We ran r2SCAN+rVV10 on C7H10CuN2O6 in No. 2 and found that its NN H–O separation is 0.99 angstrom, its NN N–H separation is 1.02 angstrom, its NN H–C separation is 1.09 angstrom, its NN C–O separation is 1.23 angstrom and its NN N–Cu separation is 1.99 angstrom.

When Ca3Au5Ga6 in No. 59 is calculated with r2SCAN, the Ca 3d projected DOS at the Fermi level (states/eV per Ca atom) is 0.34, the Au 5d projected DOS at the Fermi level (states/eV per Au atom) is 0.086, the Ga 4s projected DOS at the Fermi level (states/eV per Ga atom) is 0.054 and the Ga 4p projected DOS at the Fermi level (states/eV per Ga atom) is 0.41.

When rhodium monoxide in No. 131 is calculated with r2SCAN, the rhodium site moment is 0.12 μB.

When TlSrNbS4 in No. 11 is calculated with r2SCAN+rVV10, the splitting of the top two valence bands is 0.01 eV.